Simulation summary

When the band of the antisymmetric Al-O stretch of O bonded to three Al (one mode per cell) at the reacting site after the step O-SiMe3* + AlMe3 → O-AlMe2* + SiMe4 (earlier: SiMe3(NMe2) binds at O-H and loses NMe2 as HNMe2) on hydroxylated α-Al$_{2}$O$_{3}$(0001) surface with 15.3 bridging OH groups per nm² (supercell cross-section 1.4 nm²) is calculated with PBEsol (remark: not checked against measurements; the product may have lower forms; rough, from few k-points), the infrared intensity (per cell, summed over both in-plane directions) is 82 km/mol.
When the reaction Mo(PF3)4* → Mo(PF3)3* + PF3* on Mo/Si-terminated tetragonal MoSi2(110) is calculated with optB88-vdW//rev-vdW-DF2 (remark: this method puts whole depositions too far uphill; a ligand is bound by another atom than usual), the reaction energy (each species adsorbed separately) is -1.18 eV.